{"formula": "CuSbF6", "sg": "P3m1, no. 156", "xc": "rev-vdW-DF2", "volume [Å³/atom]": 17.3}
{"formula": "BaAlBr6 (barium aluminum bromide)", "sg": "Fm-3m, no. 225", "case": "at the lattice parameters of CaAlBr6", "xc": "r2SCAN meta-GGA", "density of states within about 0.2 eV of the Fermi level [states/eV per atom]": 1.012}
{"formula": "NbPdSi (niobium palladium silicide)", "sg": "Pnma, no. 62", "case": "biaxially strained by -1.2% in the (010) plane", "xc": "HSEsol+SOC", "calculated band gap [eV]": 0.00}
{"formula": "Li6WO6 (lithium tungsten oxide)", "sg": "R-3, no. 148", "xc": "HSE06 hybrid DFT", "formation energy [eV/atom]": -2.20}
{"formula": "Nb4Mo2Si3Ge", "sg": "Immm, no. 71", "xc": "PET-OMat-S (machine-learned potential)", "volume [Å³/atom]": 15.8}
{"formula": "OsS2Cl12", "sg": "C2/m, no. 12", "xc": "rVV10", "formation energy [eV/atom]": -0.48}
{"formula": "CaHgGe (calcium mercury germanide)", "sg": "P4/nmm, no. 129", "xc": "PET-MAD-S 1.6 (machine-learned potential)", "bulk modulus [GPa]": 49}
{"formula": "MnPd2Ni intermetallic", "sg": "P4/mmm, no. 123", "xc": "DFT (PBEsol)", "remark": "not the ground state; doubtful", "magnetocrystalline anisotropy (positive for an easy axis) [meV/atom]": -0.063, "magnetocrystalline anisotropy per volume (positive for an easy axis) [MJ/m³]": -0.751}
{"formula": "SrLaAgSe3 (strontium lanthanum silver selenide)", "sg": "C2/m, no. 12", "case": "biaxially strained by +0.75% in the (010) plane", "xc": "HSE06 hybrid DFT", "longest distance from Ag to its first shell of neighbours [Å]": 2.784, "strain normal to the (010) plane [%]": -0.478}
{"formula": "W2Mo2CrN5 (tungsten molybdenum chromium nitride)", "sg": "P3m1, no. 156", "xc": "r2SCAN meta-GGA", "density of states within about 0.2 eV of the Fermi level [states/eV per atom]": 0.650}
{"formula": "Hf3S5Te", "sg": "P31m", "xc": "r²SCAN+D3(BJ)", "volume [Å³/atom]": 24.2}
{"formula": "Zr2TaS5Te", "sg": "Cm, no. 8", "case": "biaxially strained by +1% in the (001) plane", "xc": "HSE06+D3(BJ)", "volume [Å³/atom]": 21.8}
{"formula": "Ni2F5 (nickel fluoride)", "sg": "C2/c, no. 15", "xc": "PET-OMat-S (machine-learned potential)", "volume [Å³/atom]": 11.4}
{"formula": "HgAsSb", "sg": "P3m1, no. 156", "case": "biaxially strained by +2% in the (0001) plane", "xc": "MS2", "remark": "doubtful", "energy relative to the unstrained cell [meV/atom]": 0.558}
{"formula": "MoSe2 (molybdenum selenide)", "sg": "P-6m2, no. 187", "case": "pressure: 2 GPa", "experiment": "MoSe2 (P63/mmc): electron mass 0.8 m_e (monolayer)", "xc": "r²SCAN+rVV10", "electron effective mass [m_e]": 0.56}
{"formula": "CoPt4Ni3", "sg": "I4/mmm", "xc": "SevenNet-0 (machine-learned potential)", "remark": "without LO-TO splitting", "highest zone-center phonon [cm-1]": 239}